Computed values

At the r²SCAN+rVV10 level, one S atom on free-standing graphene with a trivacancy (position: landing site) (remark: bonds of the sheet break open) shows a distance from the sheet's mid-plane of 0.61 Å, a Bader charge of S of 0.43 e, a magnetic moment in the PAW sphere of S of 0.00 μB, a shortest distance from the guest S to the sheet's C of 1.73 Å, a largest displacement of an atom of the sheet of 0.55 Å and a net spin moment of 0.00 μB.